First-principles data

MgGeO2 (P4mm, #99) (pressurized to 3 GPa) was studied in rev-vdW-DF2, where its calculated band gap equals 1.51 eV.

Within revPBE, ZrSiSe (P4/nmm, #129) is found to have a calculated band gap of 0.00 eV.